Calculated properties

crystal, symmetry, theory, remark, mixing energy relative to KNaPdAs2 and KNaPtAs2 in the Cmcm structure [meV per atom]
K2Na2PdPtAs4, #12, rev-vdW-DF2, doubtful: it includes the strain energy of another functional's geometry, -2.643